{"formula": "Cu2ZnSnSeS3", "sg": "P1", "xc": "r²SCAN", "crystal density [g/cm^3]": 4.90, "decomposition energy (negative if stable) [meV atom⁻¹]": 13, "E_coh per atom [eV atom⁻¹]": 3.53}
{"formula": "Nb3Al", "sg": "Cmcm", "xc": "r²SCAN", "crystal density [g/cm^3]": 7.28, "E_coh per atom [eV atom⁻¹]": 5.95, "DOS at the Fermi level [per eV per atom]": 0.486, "experiment": "Nb3Al (A15, Pm-3n): density 7.3 g/cm³"}
{"formula": "Mo3Al2N", "sg": "P4_132", "xc": "r²SCAN", "crystal density [g/cm^3]": 7.46, "decomposition energy (negative if stable) [meV atom⁻¹]": 397, "E_coh per atom [eV atom⁻¹]": 5.13, "DOS at the Fermi level [per eV per atom]": 0.76}
{"formula": "Sr8BiZr7O24", "sg": "P-1", "xc": "r2SCAN0", "crystal density [g/cm^3]": 5.79, "decomposition energy (negative if stable) [meV atom⁻¹]": 22}
{"formula": "Ni32B", "sg": "P-43m", "case": "no spin", "xc": "r²SCAN", "crystal density [g/cm^3]": 9.14, "E_coh per atom [eV atom⁻¹]": 4.53, "DOS at the Fermi level [per eV per atom]": 2.893}
{"formula": "Sc4ZrN4", "sg": "I4/m", "xc": "GGA-PBEsol", "crystal density [g/cm^3]": 4.77, "decomposition energy (negative if stable) [meV atom⁻¹]": 34, "DOS at the Fermi level [per eV per atom]": 0.27}
{"formula": "Cd3ClF5", "sg": "P2/m", "xc": "r2SCAN+rVV10", "crystal density [g/cm^3]": 5.93, "decomposition energy (negative if stable) [meV atom⁻¹]": 54, "E_coh per atom [eV atom⁻¹]": 3.37}
{"formula": "Ti3CrCo2", "sg": "P-3m1", "xc": "r²SCAN", "crystal density [g/cm^3]": 6.45, "decomposition energy (negative if stable) [meV atom⁻¹]": 73, "E_coh per atom [eV atom⁻¹]": 4.70, "DOS at the Fermi level [per eV per atom]": 0.86}
{"formula": "zinc-blende ZnO", "xc": "r²SCAN", "crystal density [g/cm^3]": 5.70, "decomposition energy (negative if stable) [meV atom⁻¹]": 9, "E_coh per atom [eV atom⁻¹]": 3.76, "experiment": "ZnO (P63mc): density 5.61 g/cm³ (theoretical density), cohesive energy 3.78 eV per atom (heats of formation)"}
{"formula": "TlBiCu16Hg6Ge8S32", "sg": "Cm", "case": "no spin", "xc": "r2SCANh", "crystal density [g/cm^3]": 5.44}
{"formula": "Zr3SnC", "sg": "Pnma", "case": "no spin", "xc": "r2SCAN+rVV10", "crystal density [g/cm^3]": 7.14, "E_coh per atom [eV atom⁻¹]": 6.53, "DOS at the Fermi level [per eV per atom]": 0.436}
{"formula": "MgRuGe", "sg": "P4/nmm", "xc": "r²SCAN", "crystal density [g/cm^3]": 6.36, "decomposition energy (negative if stable) [meV atom⁻¹]": -87, "E_coh per atom [eV atom⁻¹]": 4.33, "DOS at the Fermi level [per eV per atom]": 0.31}
{"formula": "K2Ga4O7", "sg": "C2/c", "xc": "r2SCAN+rVV10", "crystal density [g/cm^3]": 3.98, "decomposition energy (negative if stable) [meV atom⁻¹]": 98, "E_coh per atom [eV atom⁻¹]": 4.61}
{"formula": "AgSi31B16P16", "sg": "C2", "xc": "r²SCAN", "crystal density [g/cm^3]": 2.79, "decomposition energy (negative if stable) [meV atom⁻¹]": 88, "E_coh per atom [eV atom⁻¹]": 4.85}
{"formula": "BaSrBiSbO6", "sg": "R3", "xc": "r²SCAN", "crystal density [g/cm^3]": 7.08, "decomposition energy (negative if stable) [meV atom⁻¹]": 21, "E_coh per atom [eV atom⁻¹]": 4.79}
{"formula": "CsAsSe3", "sg": "P2_1", "xc": "r2SCAN+rVV10", "crystal density [g/cm^3]": 4.44, "decomposition energy (negative if stable) [meV atom⁻¹]": -8, "E_coh per atom [eV atom⁻¹]": 3.00}
{"formula": "MnFe5Al6", "sg": "Cmmm", "case": "no spin", "xc": "r²SCAN", "crystal density [g/cm^3]": 5.93, "E_coh per atom [eV atom⁻¹]": 4.03, "DOS at the Fermi level [per eV per atom]": 1.405}
{"formula": "CaLa12Ag3Ge4S28", "sg": "P3", "xc": "r2SCANh", "crystal density [g/cm^3]": 4.76, "decomposition energy (negative if stable) [meV atom⁻¹]": 46}
{"formula": "CaIn2S4", "sg": "Pnma", "xc": "r2SCAN+rVV10", "crystal density [g/cm^3]": 4.41, "decomposition energy (negative if stable) [meV atom⁻¹]": -4, "E_coh per atom [eV atom⁻¹]": 4.10, "experiment": "CaIn2S4 (spinel, Fd-3m): density 4.198 g/cm³ (X-ray density)"}
{"formula": "anti-CdI2-type Ti2O", "xc": "r²SCAN", "crystal density [g/cm^3]": 5.11, "E_coh per atom [eV atom⁻¹]": 6.05, "DOS at the Fermi level [per eV per atom]": 0.31, "experiment": "density 5 g/cm³ (hexagonal, X-ray density)"}
{"formula": "LaCoGe", "sg": "P4/nmm", "xc": "r²SCAN", "crystal density [g/cm^3]": 7.07, "decomposition energy (negative if stable) [meV atom⁻¹]": 37, "E_coh per atom [eV atom⁻¹]": 4.78, "DOS at the Fermi level [per eV per atom]": 0.43}
{"formula": "FeO2", "sg": "P42/mnm", "xc": "r²SCAN", "crystal density [g/cm^3]": 4.94, "decomposition energy (negative if stable) [meV atom⁻¹]": -11, "E_coh per atom [eV atom⁻¹]": 4.87}
{"formula": "BaAg2S2", "sg": "P-3m1", "xc": "r²SCAN", "crystal density [g/cm^3]": 5.75, "decomposition energy (negative if stable) [meV atom⁻¹]": 26, "E_coh per atom [eV atom⁻¹]": 3.79}
{"formula": "CsSb2F7", "sg": "C2/c", "xc": "r²SCAN", "crystal density [g/cm^3]": 4.62, "decomposition energy (negative if stable) [meV atom⁻¹]": -9, "E_coh per atom [eV atom⁻¹]": 3.85}
{"formula": "Hf2TcGa2", "sg": "Pbam", "xc": "r²SCAN", "crystal density [g/cm^3]": 11.50, "decomposition energy (negative if stable) [meV atom⁻¹]": -6, "E_coh per atom [eV atom⁻¹]": 5.51, "DOS at the Fermi level [per eV per atom]": 0.37}
{"formula": "CaNi2Si3", "sg": "C2/m", "xc": "r²SCAN", "crystal density [g/cm^3]": 4.61, "decomposition energy (negative if stable) [meV atom⁻¹]": 54, "E_coh per atom [eV atom⁻¹]": 4.76, "DOS at the Fermi level [per eV per atom]": 0.24}
{"formula": "La17MnSn6O36", "sg": "P1", "xc": "r²SCAN", "crystal density [g/cm^3]": 5.96, "decomposition energy (negative if stable) [meV atom⁻¹]": 122, "E_coh per atom [eV atom⁻¹]": 6.25}
{"formula": "Cu2GeTeS2", "sg": "Cc", "xc": "r²SCAN", "crystal density [g/cm^3]": 5.20, "decomposition energy (negative if stable) [meV atom⁻¹]": 64, "E_coh per atom [eV atom⁻¹]": 3.56}
{"formula": "Mn2Co3Si", "sg": "Cmmm", "xc": "r²SCAN", "crystal density [g/cm^3]": 7.81, "decomposition energy (negative if stable) [meV atom⁻¹]": 58, "E_coh per atom [eV atom⁻¹]": 4.55, "DOS at the Fermi level [per eV per atom]": 0.41}
{"formula": "NiV15Si8O56", "sg": "R3", "xc": "HSEsol", "crystal density [g/cm^3]": 3.03, "decomposition energy (negative if stable) [meV atom⁻¹]": 96}
{"formula": "Sb2OSe2", "sg": "C2/m", "xc": "r2SCAN+rVV10", "crystal density [g/cm^3]": 5.80, "decomposition energy (negative if stable) [meV atom⁻¹]": 6, "E_coh per atom [eV atom⁻¹]": 3.44}
{"formula": "K2ZnSe2", "sg": "Ibam", "xc": "r2SCAN+rVV10", "crystal density [g/cm^3]": 3.49, "decomposition energy (negative if stable) [meV atom⁻¹]": -46, "E_coh per atom [eV atom⁻¹]": 3.01}